First-principles data

PBEsol run on Cr2Hf2C3 [R3m], (10-10) biaxial strain, ε∥ = +2%, ε⊥ = 0 (remark: doubtful: the average over energy may be far from the value at the Fermi level itself, and can even change the other way) finished: near-Fermi-level density of states (DOS, window half-width ≈ 0.2 eV) = 0.331 states/eV per atom
PBEsol+SOC run on Mn2PtPdNi2 [P4/mmm], at 6 GPa finished: near-Fermi-level density of states (DOS, window half-width ≈ 0.2 eV) = 1.086 states/eV per atom, maximum atom-resolved spin moment = 3.474 μ_B, maximum absolute m_orb over all atomic sites = 0.037 μ_B
PBEsol run on KAsNb2O6 [Amm2], under an applied pressure of 6 GPa finished: near-Fermi-level density of states (DOS, window half-width ≈ 0.2 eV) = 0.415 states/eV per atom
HSE03 run on Sr2Ni6Sn [C2/m], -1% axial strain in the [100] direction finished: near-Fermi-level density of states (DOS, window half-width ≈ 0.2 eV) = 0.344 states/eV per atom, strain energy per atom = 0.148 meV/atom, uniaxial stress σ (positive in tension) = -0.456 GPa